Simulation summary

Ba$_{3}$In$_{2}$O$_{5}$Cl$_{2}$ (#139); r2SCANh; net magnetization: 0.00 μB per atom
MnRuCl$_{6}$ (#146); r2SCAN+rVV10 (remark: the magnetic order is undecided); net magnetization: 0.38 μB per atom
V$_{8}$N (#136); r2SCAN; net magnetization: 0.00 μB per atom
cubic Hf$_{3}$N$_{4}$; r2SCAN; net magnetization: 0.00 μB per atom
Na$_{7}$Mn$_{2}$Cl$_{8}$F$_{3}$ (#25); r2SCAN+U; net magnetization: 0.00 μB per atom
Ca$_{4}$MgCdSb$_{4}$ (#8); r2SCAN; net magnetization: 0.00 μB per atom
Na4Ni3F12 (R-3); r2SCAN+U (remark: the magnetic order is undecided); net magnetization: 0.21 μB per atom
Co$_{3}$Ni (#194); PBEsol; net magnetization: 1.37 μB per atom
Li$_{3}$FeZrN$_{3}$ (#160); r2SCAN; net magnetization: 0.00 μB per atom
PbSn2F6 (P-1); r2SCAN; net magnetization: 0.00 μB per atom
GaVWO$_{6}$ (#102); PBE; net magnetization: 0.00 μB per atom
scheelite-type PbWO$_{4}$; r2SCAN+rVV10; net magnetization: 0.00 μB per atom
Ta$_{7}$Co$_{3}$ (#191); r2SCAN; net magnetization: 0.00 μB per atom
NaBi(CO$_{3}$)$_{2}$ (#111); r2SCAN; net magnetization: 0.00 μB per atom
Li4NbSe2Cl3 (P-6m2); HSE06+D3; net magnetization: 0.00 μB per atom
LaMgCoIn$_{4}$ (#123); r2SCAN; net magnetization: 0.00 μB per atom